DFT results

We ran LDA on In7P6As (C2) and found that its theoretical maximum bandgap in the neighbourhood of the Fermi energy is 0.244 eV and its theoretical E_gap (HOMO-LUMO) is 0.244 eV.
When niobium substituting for tantalum in TaCoNiAl (F-43m) (site fraction 1/8) is calculated with LDA, the electronic DOS in a window of about ±0.4 eV centered on the Fermi energy is 0.892 states/eV per atom, the net spin magnetization integrated over the cell is 0.003 μB and the largest local magnetic moment (spin contribution) is 0.001 μB.
We ran PBEsol+DMFT on Mn2RhGa (F-43m) (remark: not the ground state) and found that its maximum PM-phase persistent d-shell moment is 3.471 μB and its maximum instantaneous local moment of a d shell is 3.657 μB.
We ran MACE-MPA-0 (machine-learned potential) on Mg4Ag4Bi3Sb (I4mm) and found that its ΔH_f is -0.2 eV/atom.
When PtPd5As (P4/mmm) is calculated with OFR2, the electronic DOS in a window of about ±0.4 eV centered on the Fermi energy is 0.823 states/eV per atom.
We ran r2SCAN on a neutral molybdenum antisite on the copper site (next to 9 Al and 3 W) in WMoCu2Al8 (P312) (36-atom supercell) and found that its electronic DOS in a window of about ±0.4 eV centered on the Fermi energy is 0.446 states/eV per atom.
We ran vdW-DF2 on the (110) Ru3Pt5 surface (P4/mmm) (9.6 Å slab) and found that its E_vac − E_F is 5.7 eV.
We ran HSE06 on Hg3Zn5S6Se2 (P3m1) and found that its theoretical maximum bandgap in the neighbourhood of the Fermi energy is 0.700 eV and its theoretical E_gap (HOMO-LUMO) is 0.700 eV.
When gallium substituting for aluminum in Zr5Al3N (P6_3/mcm) (site fraction 1/12) is calculated with r2SCAN, the substitutional energy is -0.5 eV.
When the (010) YWN3 surface (Pmc2_1) (5.9 Å slab) is calculated with HSE06, the theoretical direct gap E_g,dir is 3.106 eV.
When the (11-20) PtCoGe surface (P3m1) (8.1 Å slab) is calculated with HSE06, the electronic DOS in a window of about ±0.2 eV centered on the Fermi energy is 0.276 states/eV per atom, the spin polarisation of the electronic states near the Fermi level is 3.41 % and the largest local magnetic moment (spin contribution) is 2.194 μB.
When Sc3NO3 (P2_1/m) is calculated with r2SCAN, the theoretical maximum bandgap in the neighbourhood of the Fermi energy is 1.594 eV and the theoretical E_gap (HOMO-LUMO) is 1.594 eV.
We ran BEEF-vdW on tin substituting for palladium in PdBiSe (P2_13) (site fraction 1/8) (remark: doubtful: it includes the strain energy of another functional's geometry) and found that its substitutional energy is 0.8 eV.
We ran MS-PBEl on the (010) V4Cr3 surface (Cm) (5.8 Å slab) (remark: doubtful: it includes the strain energy of another functional's geometry) and found that its surface energy is 3.3 J/m^2.
We ran r2SCAN on Mg2ZrSc5Ru4 (I4/mmm) and found that its D_calc is 5.587 g/cm^3, its mean nearest-neighbour distance is 2.831 angstrom, its a is 4.590 angstrom, its c-axis length is 21.69 angstrom, its average distance from Sc to its 4 nearest neighbors is 2.754 angstrom and its average distance from Zr to its 4 nearest neighbors is 2.821 angstrom.
When a 2D slab of Pb2GeBr6 (P-31m) (1L nanosheet) is calculated with HSE03, the electron effective mass m* is 0.32 mₑ.